Simulation summary

Calculations on HfCl4 adsorbed on a full inhibitor layer of acetylacetone (enol) (bound by Hacac → C5H7O2* + ½ H2; 2.5 per nm²), less one molecule per cell, on Ru(0001) (clean surface) (lateral cell area: 1.57 nm²) with transition-state theory on optB88-vdW//r2SCAN+rVV10 (remark: not checked against measurements; with estimated vibrations) yield an Arrhenius activation energy for molecular desorption (250 °C) of 1.43 eV, a log10 k_des (k_des in s⁻¹) for desorption of the intact molecule at 150 °C of 0.5, a log10 k_des (k_des in s⁻¹) for desorption of the intact molecule at 250 °C of 3.8 and a log10 k_des (k_des in s⁻¹) for desorption of the intact molecule at 350 °C of 6.0.
With ωB97X-D3(BJ), we obtain for gaseous HfCl2I⁻ (singlet, anion of: dichloroiodohafnium) a zero-point energy of 0.060 eV.
With RPBE//rev-vdW-DF2, we obtain for the step Al(CH3)2Cl(ad) + [Co(tmeda)Cl2](ad) → Al(CH3)2Cl2(ad) + [Co(tmeda)Cl](ad) at the Al/Co-terminated (110) face of CoAl (tmeda: tetramethylethylenediamine) (remark: this method puts whole depositions too far uphill; may include the slab's own magnetism; a bond is so stretched that an adsorbate may be little more than its pieces; a pose with a barely broken bond is lower) a reaction energy E_rxn, non-interacting separate adsorbates of -0.83 eV.
Calculations on NF3/NH-terminated TiN(111), NH filling the next N layer (molecular adsorption, coverage 1.08 nm⁻²) with rev-vdW-DF2 (remark: not checked against measurements; an idealized termination; at best metastable, as a reacted form is lower in r2SCAN+rVV10) yield an adsorption energy E_ads (negative = exothermic) of -0.15 eV.